Computed values

hexagonal La2O3, Ge substitutional on La complexed with a Ge substitutional on La, charge -2, on the O site with 4 La at 2.37 to 2.45 Å, atom: Ge with 3 O at 1.93 to 1.95 Å, part of the defect
functional: r2SCAN ΔSCF
remark: such values missed their lab check
Ge 2p core-level binding energy shift relative to substitutional Ge on the La site in charge state +1: -1.35 eV
Ge 2p initial-state CLS vs. Ge_La (q = +1): -1.16 eV
Ge 2p XPS shift due to final-state effects (referenced to germanium substituting for lanthanum in the +1 charge state): -0.19 eV

GeO2 on Ge(001), Ge atom (bonded to 4 O at 1.72 to 1.74 Å; 3.7 Å from the defect's centre; 3.1 Å into the amorphous GeO2 from the interface) at interstitial H (charge -1; 3.9 Å into the amorphous GeO2 from the interface) in a stack
functional: PBEsol ΔSCF on HSE06 geometries
remark: atoms' shifts narrowly missed their lab check; one small model of the interface; a bond of the stack has broken
ΔEB(Ge 2p) relative to the same atom in the defect-free system: -0.13 eV
Ge 2p initial-state shift referenced to the same atom without the defect: -0.11 eV
final-state relaxation contribution to the Ge 2p BE shift vs. the same atom with no defect: -0.02 eV